Computed values

With ωB97X-D3(BJ), we obtain for gaseous WCp(CO)2(NO)⁺ (doublet, cation of: dicarbonyl(cyclopentadienyl)(nitrosyl)tungsten) a Hirshfeld spin population on each CO ligand of 0.17 and a Hirshfeld spin population on the nitrosyl ligand of -0.18.
With ωB97X-D3(BJ), we obtain for gaseous Co(CO)2(NO)(NH3)⁺ (doublet, cation of: amminedicarbonyl(nitrosyl)cobalt) a Hirshfeld spin population on each CO ligand of 0.01, a Hirshfeld spin population on the nitrosyl ligand of -0.82 and a Hirshfeld spin population on coordinated ammonia of 0.04.
With ωB97X-D3(BJ), we obtain for gaseous MoCp(CO)2(NO)⁻ (doublet, anion of: dicarbonyl(cyclopentadienyl)(nitrosyl)molybdenum) a Hirshfeld spin population on each CO ligand of 0.04 and a Hirshfeld spin population on the nitrosyl ligand of 0.93.